Computed values

compound	case	method	remark	initial-state Bader charge of C (no core hole) [e]	QTAIM charge of C in the presence of the core hole, including the hole's charge [e]	gain in QTAIM electron population of the adsorbate due to the core hole (exaggerates the charge transfer)
dehydrated amorphous SiO2 surface exposing strained silicon atoms and bearing 1.4 free OH groups per square nanometer	C atom (in C5H7O2; bonded to 3 H and C; C-C 1.49 Å) of reacted acetylacetone (enol) (split into C5H7O2 (on Si) and H (on O)), coverage 0.69 per nm²	r2SCAN on r2SCAN+rVV10 geometries	one small patch, and a learned potential made the glass; the surface is metastable, as it has a lower form; other products may be lower	0.04	-1.14	0.09